Calculated properties

1. FeNi in P4/nmm, No. 129, (100) face, 5.0 Å film: EAM (force field) surface energy 1.98 J/m2
2. WSiO₄ in I4₁md, No. 109, (110) face, 8.7 Å film: DFT (PBEsol) surface energy 0.63 J/m2
3. CdHgS2 in P3m1, (11-20) surface, 4.2 Å film: PET-MAD-S 1.6 (machine-learned potential) surface energy 0.28 J/m2
4. ordered CdS₀.₅Se₀.₅ in R-3m, No. 166, (11-20) face, 7.9 Å film: SevenNet-l3i5 (machine-learned potential) surface energy 0.40 J/m2
5. TaNb2N3 in R32, (10-10) surface, 5.9 Å film: rev-vdW-DF2 (remark: doubtful: it includes the strain energy of another functional's geometry) surface energy 3.33 J/m2
6. Li₂NaH₃ in P-3m1, No. 164, (10-10) face, 13.1 Å film: MS2 (remark: doubtful: it includes the strain energy of another functional's geometry) surface energy 0.72 J/m2
7. GaAlO3 in R3c, (11-20) surface, 7.3 Å film: DFT (LDA) (remark: doubtful: it includes the strain energy of another functional's geometry) surface energy 2.19 J/m2
8. Nb2CN in R-3m, (11-20) surface, 9.4 Å film: DFT (PBEsol) surface energy 2.89 J/m2